Relaxed structures from a DFT study of the aqueous cleavage of the Si-O bond of Si(OH)2F-OH by H2PO4⁻; 3 further explicit waters

They can include metastable forms and fragments. Learned potentials proposed many of the starting structures.

The reactants' complex (1 F, 11 H, 10 O, 1 P and 1 Si atoms, charge -1, singlet), relaxed in B3LYP-D4 in a continuum of water:
24
pbc="F F F"
O 1.571 1.391 -1.256
Si 2.162 -0.112 -1.137
O 2.084 -0.68 0.389
F 3.706 -0.009 -1.59
O 1.537 -1.192 -2.17
O -2.039 0.664 -0.947
P -1.653 1.22 0.394
O -1.711 0.091 1.515
O -2.753 2.264 0.924
O -0.34 1.967 0.463
O -1.061 -1.674 -1.763
O -0.335 -2.06 0.889
O 1.555 1.168 2.217
H 0.82 1.649 -0.644
H 1.97 -0.016 1.133
H 0.567 -1.406 -2.09
H -1.18 -0.744 1.299
H -3.667 1.938 0.868
H -1.487 -0.803 -1.521
H -1.626 -2.09 -2.43
H 0.573 -1.703 0.781
H -0.648 -2.172 -0.035
H 1.162 0.783 3.015
H 0.791 1.527 1.696

The products' complex (1 F, 11 H, 10 O, 1 P and 1 Si atoms, charge -1, singlet), relaxed in B3LYP-D4 in a continuum of water:
24
pbc="F F F"
O 2.098 1.862 -0.773
Si 1.703 0.315 -0.55
O 1.119 -0.297 -1.921
F 3.028 -0.512 -0.14
O 1.865 3.326 1.417
O -1.392 -0.422 1.972
P -0.605 0.725 1.411
O -1.367 1.42 0.2
O -0.161 1.813 2.343
O 0.71 0.079 0.725
O -0.894 -2.869 0.967
O -2.583 -0.184 -1.488
O -0.721 -2.183 -1.614
H 2.088 2.463 0.031
H 0.472 -1.055 -1.865
H 2.62 3.231 2.018
H -1.835 0.795 -0.44
H 1.124 2.811 1.841
H -1.06 -1.976 1.375
H -0.051 -3.165 1.342
H -1.968 -0.945 -1.631
H -2.665 0.244 -2.354
H -0.779 -2.959 -2.191
H -0.748 -2.52 -0.673

An intermediate (1 F, 11 H, 10 O, 1 P and 1 Si atoms, charge -1, singlet), relaxed in B3LYP-D4 in a continuum of water:
24
pbc="F F F"
O 2.833 0.315 -0.674
Si 1.604 1.007 0.207
O 1.354 0.587 1.82
F 2.665 2.277 0.686
O 0.571 2.12 -0.527
O 1.497 -1.787 -1.924
P 0.247 -1.459 -1.175
O -0.98 -1.113 -2.112
O -0.231 -2.714 -0.359
O 0.405 -0.272 -0.207
O -1.069 -0.173 2.804
O -1.104 1.455 -2.535
O -2.083 -2.228 1.373
H 2.574 -0.481 -1.185
H 1.839 1.151 2.441
H 0.903 3.03 -0.501
H -1.069 -0.123 -2.322
H -0.988 -2.535 0.304
H -1.749 -1.446 1.892
H -1.63 0.615 2.756
H -1.981 1.815 -2.336
H -0.517 1.766 -1.796
H -2.895 -1.92 0.941
H -0.197 0.111 2.428

An intermediate (1 F, 11 H, 10 O, 1 P and 1 Si atoms, charge -1, singlet), relaxed in B3LYP-D4 in a continuum of water:
24
pbc="F F F"
O 0.694 -1.527 -0.992
Si 0.496 -1.108 0.826
O 2.025 -1.71 1.027
F 0.296 -0.801 2.513
O -0.873 -2.04 0.762
O 0.428 0.519 0.485
P -0.388 1.619 -0.323
O -0.59 2.762 0.776
O -1.72 1.054 -0.744
O 0.491 2.181 -1.407
O -1.565 -1.134 -2.265
O -1.034 1.575 3.13
O 2.22 0.25 -2.178
H 1.348 -0.928 -1.477
H 2.362 -1.646 1.933
H -1.358 -2.091 1.598
H -0.832 2.387 1.673
H 1.632 1.027 -1.975
H -1.415 -0.882 -3.189
H -1.719 -0.276 -1.777
H -0.59 0.715 2.975
H -1.963 1.351 3.299
H -0.164 -1.467 -1.524
H 2.219 0.168 -3.144

An intermediate (1 F, 11 H, 10 O, 1 P and 1 Si atoms, charge -1, singlet), relaxed in B3LYP-D4 in a continuum of water:
24
pbc="F F F"
O -0.406 0.641 -2.155
Si -0.269 1.261 -0.624
O 0.192 2.815 -0.285
F -1.951 1.645 -0.551
O 1.56 0.875 -0.784
O 0.901 -1.269 2.214
P -0.211 -1.229 1.202
O -1.581 -1.504 1.977
O -0.087 -2.143 0.011
O -0.402 0.27 0.706
O 2.664 0.685 1.588
O 1.959 -1.58 -1.608
O -3.551 -0.335 0.599
H -1.31 0.64 -2.503
H -0.543 3.41 -0.079
H 2.054 0.88 0.098
H -2.374 -1.151 1.476
H -3.904 -0.877 -0.123
H 2.088 -0.064 1.904
H 3.564 0.324 1.56
H 1.7 -1.736 -2.529
H 1.758 -0.027 -1.195
H 1.197 -1.912 -1.056
H -3.049 0.381 0.156
